Calculated properties

gaseous YCl3(OH2)⁺, doublet, cation of: aquatrichloroyttrium
functional: ωB97X-D3(BJ)
largest chlorine–yttrium–oxygen bond angle: 120 degrees

gaseous YCl3(OMe2)⁺, doublet, cation of: trichloro(dimethyl ether)yttrium
functional: ωB97X-D3(BJ)
largest chlorine–yttrium–oxygen bond angle: 111 degrees